Calculated properties

formula; functional; remark; Em(Cr_Cu–V_Cu) [eV]
lattice diffusion of Cr in Cu; RPBE; the same calculation in r2SCAN missed its lab check; 0.63